First-principles data

Formula	Case	Method	Remark	Harmonic wavenumber [cm-1]
clean Si(001)-(2×1) surface	band of the antisymmetric Ge-H stretch of GeH2 bonded to Ge (one mode per cell) at the reacting site after the step Ge2H6(g) → Ge2H5* + H* (at neighbouring atoms of two dimers in one row (bare Si and bare Si)), cell covering 2.4 square nanometres	rev-vdW-DF2	the product may have lower forms	2088